Calculated properties

With DFT-PBE, we obtain for the (112̄0) face of hexagonal NiPd (space group P6̄m2) (8.1 Å film) a mean distance to the nearest neighbour of 2.474 Å, a distance between the film's outermost nuclei of 6.933 Å and a shortest distance between two atoms of 2.381 Å.
Calculations on a nanosheet of rhombohedral GaInSe₃ (space group R3m) (1 layer) with r2SCAN+rVV10 (remark: doubtful) yield an ionization energy of 6.52 eV.
Calculations on the (001) face of rock salt lithium chloride (10.3 Å film) with DFT-PBEsol yield a surface energy of 0.17 J/m2.
Calculations on tetragonal NPY₂ (space group P4/mmm) with WC yield a bulk modulus of 113 GPa.
With DFT (r2SCAN), we obtain for the (001) face of B1 niobium monocarbide (13.4 Å film) a work function of 3.67 eV. In the lab, NbC (Fm-3m) shows a work function of 3.8 eV.
With revPBE, we obtain for the (112̄0) face of trigonal CaGaGeH (space group P3m1) (6.2 Å film) an ionization energy of 3.97 eV.
With PET-OMat-S (machine-learned potential), we obtain for neutral tellurium on the titanium site (Te_Ti) in trigonal STeTi (space group P3m1) (27-atom cell, from the pure elements) (remark: doubtful: it includes the strain energy of another functional's geometry) a formation energy of 4.70 eV.
Calculations on the (100) face of orthorhombic CoFeMn (space group Fmm2) (5.5 Å film) with DFT-PBE yield a work function of 3.31 eV.